Simulation summary

We ran GGA-PBEsol on the (100) face of K$_{2}$NiCl$_{4}$ (space group I4/mmm, #139) (11.8 Å film) (remark: doubtful) and found that its vacuum work function is 4.90 eV.
When a neutral Cu antisite on the Ge site in Cu$_{3}$Ge (space group P6$_{3}$/mmc, #194) (24-atom cell) is calculated with optPBE-vdW, the DOS within ~0.4 eV of E$_{F}$ is 0.308 states/eV per atom.